We ran r²SCAN+rVV10 on the (110) surface of Mn2FeSn [F-43m] (8.4 Å film) and found that its vacuum work function is 4.5 eV.

We ran r2SCAN meta-GGA on IrCuAl2(110) surface [Cmme] (8.6 Å slab) and found that its vacuum work function is 4.8 eV.

When Pt2Cu(001) surface [I4/mmm] (16.7 Å slab) is calculated with HSE06 hybrid DFT, the vacuum work function is 5.9 eV.

When the (11-20) surface of CaPtGa [P-6m2] (10.7 Å film) is calculated with r2SCAN meta-GGA, the vacuum work function is 3.6 eV.

We ran HSE06 hybrid DFT on Y2IrNi(110) surface [Fm-3m] (11.9 Å slab) and found that its vacuum work function is 3.3 eV.

We ran DFT (PBEsol) on MgTaN2(101) surface [I41/amd] (11.5 Å slab) and found that its vacuum work function is 3.0 eV.

When a slab model of the (110) surface of RhPt4 (parent-cubic {210} orientation, thickness of about 9 Å, with replacement of the outermost platinum by palladium) is calculated with DFT (PBEsol), the vacuum work function is 5.0 eV.

When quaternary Heusler MnRhCoSn(110) surface (4.3 Å slab) is calculated with r2SCAN meta-GGA, the vacuum work function is 4.5 eV.